Computed values

Calculations on Ag replacing Si (AgSi) in beta-silicon nitride [#176] (total magnetic moment 2 μB for q = -1 and 1 μB for q = -2) with HISS (remark: such barriers missed their lab check, and real ones can be far lower) yield a Marcus-theory energy barrier to hole capture, initial charge -2 of 0.95 eV.
With r²SCAN on r²SCAN+rVV10 geometries, we obtain for a free-standing (111) film of 5 cation layers cut from polar orthorhombic (Pca21) ZrO2 (polar axis c, with 1 × (O²⁻ added on the positive face and O²⁻ taken off on the negative face) per 46 Å² cell) (remark: not checked against measurements; includes the effect of the field from its faces' net charge) a surface excess energy per unit area relative to the parent crystal, averaged over both sides of 1.343 J/m2, an energy above the bulk monoclinic (P21/c) polymorph of 433.6 meV per cation and a reaction energy ΔE_r for placing charges on the bare slab's two surfaces (per pair, exothermic if negative) of -0.031 eV.
Calculations on an O atom (bonded to 2 In and 2 Ga; 3.27 Å from the defect) at an O vacancy (charge 0; the missing O was bonded to 1 In, 1 Ga and 2 Zn; nearest metals Ga at 1.5 Å, Zn at 1.7 Å, In at 2.3 Å, Zn at 2.6 Å and Zn at 3.3 Å) in glassy InGaZnO4 with LAK on r²SCAN geometries (remark: such values missed their lab check; a learned potential made the glass) yield a NQCC C_Q for ¹⁷O of 3.29 MHz.
With r²SCAN+rVV10, we obtain for wz-AlN:Mg,Hf with 4.17% Mg and 4.17% Hf as percentages of all cation sites (zero external stress, random alloy modelled by one Al44Mg2Hf2N48 SQS) a density of 3.688 g cm⁻³, an effective polar phonon frequency for E ⊥ c of 663 cm-1 and an effective polar phonon frequency along the c axis of 593 cm-1.
With r²SCAN+rVV10, we obtain for the etch step *Mo + *OH + HCl(g) → *Mo-Cl + H2O(g) (HCl turning OH into H2O; once the site has reacted with 1 HCl) on Mo(110), with half a layer of O in threefold hollows (2×1) (1.12 nm² cell) (remark: not checked against measurements) an adsorption energy before reaction (negative if bound) of -0.48 eV, a ΔE_r from isolated reactants to desorbed products of -0.29 eV, a best-site net reaction energy including product desorption, relative to the separated reactants of -0.50 eV and a ΔE from separated reactants to adsorbed products, prior to desorption of -1.12 eV.
With LAK on r²SCAN geometries, we obtain for an O atom (bonded to 3 Ga at 1.83 to 1.89 Å) in amorphous gallium zinc oxide with an atomic Ga:Zn ratio of 5:1 (non-defective cell, melt-quench realization 1) (remark: such values missed their lab check; a learned potential made the glass) a NQCC C_Q for ¹⁷O of 4.40 MHz.
With HSE06 on r²SCAN+rVV10 geometries, we obtain for Ca-doped wurtzite ZnO with Ca on 4.17% of cation sites (zero pressure, single Zn46Ca2O48 SQS realization, lowest switching path found with all atoms free to move independently, 48 f.u.) a calculated E_g (at the transition state) of 2.69 eV.
With r²SCAN, we obtain for the O–H complex (O_{i}–H_{i}) in zinc-blende Si0.5Ge0.5 [#216] (ordered alloy phase, net charge +1) (remark: such values missed their lab check; one k-point can split like atoms by about 0.3 eV) an initial-state chemical shift of the germanium 2p binding energy, referenced to the perfect lattice, for the atom with the higher value of 2 distinct kinds lying 3.8 Å from the centre of the defect of 0.32 eV.